| crystal | space group | system | method | result | experimental value |
|---|---|---|---|---|---|
| Cs4 O4 Sn1 | P2<sub>1</sub>/c | - | r2SCAN meta-GGA | net magnetic moment μ 0.00 μB per atom | - |
| Ir2 Sb1 Sn1 | Pmc2<sub>1</sub> | - | r2SCAN meta-GGA | net magnetic moment μ 0.00 μB per atom | - |
| LaPr6Pd | P-6m2 | - | r2SCAN meta-GGA | volume 35.2 Å³ per atom | - |
| calcite-type InBO<sub>3</sub> | - | (10-14)-oriented surface | r2SCAN meta-GGA | specific surface energy 0.92 J/m^2 | - |
| Al1 Cu2 In1 Se4 | I-4 | - | r2SCAN meta-GGA | aa component of the lattice thermal conductivity tensor at 300 K (BTE with r2SCAN force constants) 5.07 W m-1 K-1; BTE-calculated b-direction phonon thermal conductivity κ<sub>ph</sub> at 300 K in r2SCAN 5.07 W m-1 K-1; c-axis lattice thermal conductivity at 300 K from the Boltzmann transport equation with r2SCAN 5.28 W m-1 K-1; phonon mean free path at 50% cumulative lattice thermal conductivity at 300 K (BTE, r2SCAN) 170.4 nm; isotopically pure average lattice thermal conductivity at 300 K (r2SCAN, BTE) 5.17 W m-1 K-1; τ<sub>4ph</sub>⁻¹/τ<sub>tot</sub>⁻¹ for heat-carrying modes (r2SCAN-BTE, T = 300 K) 15.3 % | - |
| Cu2 H12 N4 O4 S1 | I-42d | - | r²SCAN+U | volume 9.7 Å³ per atom | - |
| Ge1 P4 Si2 | I-42m | - | r2SCAN meta-GGA | bulk elastic modulus 66 GPa | - |
| Ga3 O12 Sc2 Y3 | Ia-3d | temperature: 300 | Boltzmann equation in PET-MAD, on a structure that the potential relaxed and DFT didn't | ratio of coherences' conductivity κ<sub>C</sub> to total lattice thermal conductivity at 300 K (Boltzmann equation, machine-learned force field) 14.46 %; MLIP-BTE ratio of four-phonon to total scattering for heat-conducting modes at T = 300 K 2.8 %; cutoff MFP giving half of the total lattice thermal conductivity at 300 K by the BTE with a machine-learned force field 78.1 nm; lattice thermal conductivity κ<sub>a</sub> at 300 K (Boltzmann transport, ML potential) 6.70 W m-1 K-1; MLIP-BTE κ<sub>l</sub> ∥ b at 300 K 6.70 W m-1 K-1; κ<sub>L</sub>,c(300 K) from MLIP + phonon BTE 6.70 W m-1 K-1 | thermal conductivity = 8.3 W/(m K) (garnet, single crystal, 300 K, undoped) |
| As4 Hf1 Sc3 | Pm-3m | - | r2SCAN meta-GGA | bulk elastic modulus 104 GPa | - |
| S1 Te1 Zn2 | Cm | - | r2SCAN meta-GGA | volume 23.8 Å³ per atom | - |
| Ni3 O14 Pd1 Tl4 | R-3m | - | r²SCAN+U | volume 10.9 Å³ per atom | - |
| As1 La1 O4 | I4<sub>1</sub>/amd | - | a learned potential, quasi-harmonic to first order, on a structure that the potential relaxed and DFT didn't | thermal expansion coefficient along the c axis at 300 K from a machine-learned potential 5.8 ×10⁻⁶ K⁻¹ | - |